At the PBEsol ΔSCF on r2SCAN+rVV10 geometries level, a surface Si atom (bonded to 3 Si, and to N of the adsorbate; 0.4 Å below the adsorbate-free surface's top heavy atom) beside intact adsorbed Co(CO)3(NO) on clean (100) surface of silicon with p(2×2) ordering of buckled dimers (surface concentration Γ = 0.85 nm⁻²) (remark: its lab check passed, but had no case like this) shows a binding energy Eb of the silicon 2p3/2 level with respect to the vacuum level of the surface without adsorbates (calibrated to one measured line) of 104.66 eV and a Si 2p3/2 chemical shift referenced to the substrate's own Si 2p3/2 line of 0.32 eV.
According to HSE06 ΔSCF on r2SCAN+rVV10 geometries, a surface Si atom (bonded to 3 O, and to C of the adsorbate; 1.4 Å below the adsorbate-free surface's top heavy atom) beside reacted AlEt3 (split into C4H10Al (on O) and C2H5 (on Si)) on dehydrated a-SiO2 surface carrying free OH groups (1.4 per nm²) alongside strained, exposed Si atoms (surface concentration Γ = 0.69 nm⁻²) (remark: its lab check passed, but had no case like this; one small patch, and a learned potential made the glass; the surface is metastable, as it has a lower form; other products may be lower) has a binding energy Eb of the silicon 2p3/2 level with respect to the vacuum level of the surface without adsorbates (calibrated to one measured line) of 108.23 eV and a Si 2p3/2 chemical shift referenced to the substrate's own Si 2p3/2 line of -0.62 eV.